SrAg2SnSeS3 (No. 1) by r2SCAN and r2SCAN+rVV10 (remark: signs depend on the cell's orientation) → Pockels coefficient (r61) -0.10 pm/V, Pockels coefficient (r51) 0.08 pm/V, Pockels coefficient (r63) 0.08 pm/V, Pockels coefficient (r52) -0.07 pm/V, Pockels coefficient (r12) 0.05 pm/V, Pockels coefficient (r33) -0.04 pm/V
scheelite-type NaReO4, p-type conduction by HSE06 with spin–orbit coupling → Seebeck coefficient at 900 K (doping 1e+18 per cm³) 887 μV/K, Seebeck coefficient at 900 K (doping 1e+19 per cm³) 688 μV/K, Seebeck coefficient at 900 K (doping 1e+20 per cm³) 490 μV/K, Seebeck coefficient at 900 K (doping 1e+21 per cm³) 296 μV/K
NaGaGe2O6 pyroxene, negative charge carriers (e⁻) by r2SCAN with spin–orbit coupling → Seebeck coefficient at 900 K (doping 1e+18 per cm³) -499 μV/K, Seebeck coefficient at 900 K (doping 1e+19 per cm³) -304 μV/K, Seebeck coefficient at 900 K (doping 1e+20 per cm³) -129 μV/K
Y2VO4(PO4) (No. 119), 300 K by DFT-r2SCAN → median free path (heat carriers) 31 nm, median speed (heat carriers) 3.6 km/s, median lifetime (heat carriers) 8.0 ps